Calculations on RhO(hexafluoroacetylacetonate) adsorbed on Rh(111) (hfac: hexafluoroacetylacetonate) with rev-vdW-DF2 yield a r_max(C–F), adsorbate-internal bonds of 1.36 Å.